* (1 0 1)-oriented ThFe₂Ge₂ surface (I4/mmm), 7.5 Å film: hybrid DFT (HSE06) (remark: doubtful: it includes the strain energy of another functional's geometry) surface formation energy 2.17 J m-2
* (0 1 0)-oriented Pd₃Ag₄ surface (Immm), 7.9 Å film: DFT (r2SCAN) surface formation energy 1.35 J m-2
* CaYIr (F-43m), (110) surface, 11.9 Å film: DFT-PBEsol surface formation energy 0.99 J m-2
* (1 0 0)-oriented BaAg₂SiSe₂Te₂ surface (C2), 14.7 Å film: DFT (LDA) (remark: doubtful: it includes the strain energy of another functional's geometry) surface formation energy 0.31 J m-2
* (0 0 1)-oriented MgBi₂O₆ surface (P4₂/mnm), 14.7 Å film: PBEsol+D3(BJ) surface formation energy 2.04 J m-2
* (1 1 0)-oriented LaZrPd₂ surface (P4/mmm), 7.1 Å film: AM05 (remark: doubtful: it includes the strain energy of another functional's geometry) surface formation energy 1.23 J m-2
* (101̄0)-oriented Sc₂RhGa₃ surface (P6₃/mmc), 4.5 Å film: hybrid DFT (HSE06) (remark: doubtful: it includes the strain energy of another functional's geometry) surface formation energy 1.39 J m-2
* (1 0 1)-oriented Zr₄CoPd surface (P4/mcc), 8.2 Å film: r2SCAN+rVV10 surface formation energy 2.05 J m-2